Simulation summary

Compound, Symmetry, System, Functional, Formation energy [eV]
Zr4HfC2N3, "Cm, #8", "neutral H interstitial defect, 30-atom cell, from the pure elements", DFT-PBE, 1.30